Task: estimate the PBEsol+DMFT result for Mg incorporated on the vanadium sublattice (Mg<sub>V</sub>) in α-Sr<sub>2</sub>VO<sub>4</sub> in I4/mmm (1 out of 5).
Answer: largest lasting moment of a d shell in the paramagnet 0.417 μB and largest instantaneous moment of a d shell 1.491 μB

Q: What does WC give for a neutral vacant Ta site (Va<sub>Ta</sub>) in ordered Ta<sub>0.5</sub>Nb<sub>0.5</sub>W in Pmmm (32 atoms/cell)?
A: The density of states within about 0.4 eV of the Fermi level is 0.736 states/eV per atom.

Q: What does HSE06 give for Rb3O4F in I4/mmm?
A: The density of states within about 0.2 eV of the Fermi level is 1.110 states/eV per atom.

Q: What does LDA give for Se incorporated on the N sublattice (Se<sub>N</sub>) in Ge2 N2 O1 in Cmc2<sub>1</sub> (1 out of 16) (remark: doubtful: it includes the strain energy of another functional's geometry)?
A: The substitution energy is 3.25 eV.

Task: estimate the BEEF-vdW result for neutral Au on the Ga site (Au<sub>Ga</sub>) (site 2 of 3) in Au3 Ga4 Ir1 La2 in P-4m2 (30 atoms/cell).
Answer: density of states within about 0.4 eV of the Fermi level 0.598 states/eV per atom

Q: What does LDA give for As1 La2 Se1 in P4/mmm?
A: The density of states within about 0.2 eV of the Fermi level is 0.411 states/eV per atom and the mean Fermi velocity is 6.193 10⁵ m/s.

Q: What does r2SCAN give for a Hf5 In2(100) slab in C2/m (6.3-Å-thick slab)?
A: The theoretical band gap is 0.00 eV.

Q: What does PET-OMat-S (machine-learned potential) give for Ru1 Sc5 in P-1?
A: The shear modulus (Hill average) is 30.08 GPa, the Young's modulus (Hill average) is 77.53 GPa, the Poisson's ratio (Hill average) is 0.289, the longitudinal speed of sound in a polycrystal is 4.984 km/s, the transverse speed of sound in a polycrystal is 2.716 km/s and the elastic Debye temperature is 321.3 K.